Simulation summary

Compound & Space group & Functional & Remark & Net magnetic moment [μB per atom] \\
\hline
K2Pb2Ti2O7 & P-3 & DFT-r2SCAN & - & 0.00 \\
LiCr(CO3)2 & R-3 & r²SCAN+U & the magnetic order is undecided & 0.30 \\
EuSnI$_{4}$ & P2/c, #13 & DFT-r2SCAN & the magnetic order is undecided & 1.17 \\
LiPN2 & I-42d & DFT-HSE06 & - & 0.00 \\
LiMgPdSn-type TiFeCoAl & - & r²SCAN+rVV10 & - & 0.00 \\
FeAs$_{2}$O$_{6}$ & P-31m, #162 & r²SCAN+U & - & 0.00 \\
Cu$_{2}$MgSiS$_{4}$ & Pmn2$_{1}$, #31 & r²SCAN+rVV10 & - & 0.00 \\
Pr$_{3}$SbTe$_{2}$ & Immm, #71 & r²SCAN+rVV10 & 4f moments left out & 0.00 \\
Na$_{2}$HgGeTe$_{4}$ & I-4, #82 & HSEsol & - & 0.00 \\
Zr$_{4}$Zn$_{2}$O & C2/m, #12 & DFT-PBEsol & - & 0.00 \\
Cd$_{3}$ZnSe$_{4}$ & P-43m, #215 & r²SCAN+rVV10 & - & 0.00 \\
gamma-lead(II) orthovanadate & - & DFT-HSE06 & - & 0.00 \\